DFT results

When antimony incorporated on the zinc sublattice (Sb(Zn)) in ordered Mg0.125Zn0.875Se (F-43m, cubic) (ordered-alloy cell, site 4b, Se coordination number 4, mean interatomic distance to these Se atoms 2.47 Å) is calculated with r²SCAN with HSE06 band edges (remark: such peaks were too low in GaN), the emission peak energy for radiative hole capture in charge state 0 is 1.35 eV.
We ran r²SCAN with HSE06 band edges on interstitial Pt in Ga3AlP4 (P-43m) (an ordered alloy) (remark: a lower state may be missing; such peaks were too low in GaN) and found that its peak emission energy Eem for electron capture at charge +1 (if radiative) is 1.51 eV.
We ran r²SCAN with HSE06 band edges on Rh on B's site in zinc-blende BP (F-43m) (remark: not converged with the cell's size; such peaks were too low in GaN) and found that its emission peak energy for radiative hole capture in charge state 0 is 0.66 eV.
We ran r²SCAN with HSE06 band edges on interstitial W in cubic La2O3 (Ia-3) (remark: a lower state may be missing; an unsure finite-size correction; a charge may not be stable; such peaks were too low in GaN) and found that its peak emission energy Eem for electron capture at charge +4 (if radiative) is 1.45 eV.